formula	symmetry	case	functional	remark	result
the reaction SiH2F* → SiH2* + F* on Si-terminated NiSi2(111)	-	-	harmonic transition-state theory on optB88-vdW//rev-vdW-DF2	the same calculation in rev-vdW-DF2 missed its lab check on barriers	log₁₀ of the forward rate constant kf (s⁻¹) at 200 °C 3.0; log₁₀ of the forward rate constant kf (s⁻¹) at 300 °C 4.6; log₁₀ of the forward rate constant kf (s⁻¹) at 400 °C 5.7; log10 of the reverse rate constant in s⁻¹ at 300 °C, per site at unit coverages 4.5
α-quartz SiO2	P3221	Sn on Si's site next to interstitial F, charge 0, spin 1/2, about C1 symmetry, nucleus: Si with 4 O at 1.59 to 1.68 Å, 1.68 Å from the atom with the most spin	HSE06	HSE06, which gave the structure, may spread the hole too far	site spin magnetisation (Voronoi-cell integration) -0.002 electrons; s contribution to the site's PAW-sphere spin magnetisation -0.003 electrons; net p-electron spin within the atom's projector augmented-wave sphere -0.006 electrons; d-projected spin magnetization within the atom's PAW sphere 0.002 electrons
amorphous indium gallium oxide with an atomic In:Ga ratio of 3:1	-	O atom (bonded to 3 In; 3.44 Å from the defect) at interstitial H (charge +1; as a hydroxyl; nearest metals In at 2.6 Å, In at 2.7 Å, In at 2.8 Å, In at 2.9 Å and In at 3.0 Å)	r2SCAN	such values missed their lab check; a learned potential made the glass; includes a lasting rearrangement of the glass	electric quadrupole coupling constant C_Q of the O-17 nucleus 3.69 MHz; quadrupolar asymmetry parameter ηQ 0.80
gas-phase dissociative electron attachment e⁻ + AcOnBu → nBu⁻ + OAc	-	parent molecule: butyl acetate	B2GP-PLYP-D3(BJ)//ωB97X-D3(BJ)	not checked against measurements	thermodynamic threshold (T = 0 K) 3.82 eV